First-principles data

| compound | space group | theory | remark | result |
|---|---|---|---|---|
| Sc6SiP2Te3 | C2/m | r2SCAN meta-GGA | metallic, and in good metals electrons carry most of the heat | bulk-to-shear modulus ratio 1.49; longitudinal sound velocity 5.73 km s⁻¹; S-wave velocity VS 3.41 km s⁻¹; mean sound velocity vm 3.78 km s⁻¹; Debye temperature θD 399 K; glass limit of κ_lat 0.88 W/m·K |
| FeHf₆Sn₂ | P6̄2m, No. 189 | r2SCAN meta-GGA | - | MFA critical temperature Tc 364 K; Curie–Weiss temperature 364 K; magnon bandwidth 342 meV |
| C₆H₄O₄N₂·2H₂O | P1̄, No. 2 | r2SCAN+rVV10 | - | electron effective mass me* at 3° to [101] 0.72 m_e; electron effective mass me* at 5° to [101̄] 6.1 m_e; me* at 3° from the (010) plane normal 15 m_e |
| Mg₃O₄Zn | Cmmm, No. 65 | r2SCAN meta-GGA | - | volume per atom 9.4 Å^3/atom |
| Rb4MnSbCl12 | P4/mmm | r2SCAN+U+rVV10 | - | magnetic moment per atom 0.00 μB per atom |
| Ag₅Au₄Sb | P1̄, No. 2 | r2SCAN meta-GGA | - | intraband plasma frequency 5.48 eV; r.m.s. Fermi speed 9.15 ×10⁵ m/s; ρ0 × λ 15.7 ×10⁻¹⁶ Ω m²; lowest plasma frequency ωp 5.02 eV; plasma frequency along the direction where it is highest 5.84 eV; ρ0λ along the best axis 14.1 ×10⁻¹⁶ Ω m² |
| BaNb₂O₁₁P₂ | R3̄m, No. 166 | r2SCAN meta-GGA | - | band-gap shift per unit pressure 10.2 meV/GPa; computed dE_g/d ln V -0.81 eV; computed slope of the minimum direct gap vs. ln(V/V0) -0.81 eV; bulk modulus (K) 79.7 GPa |
| Y2MgIr4Sn3 | P-4m2 | r2SCAN meta-GGA | - | wavelength at the reflectance minimum 620 nm; dip reflectance 46 % |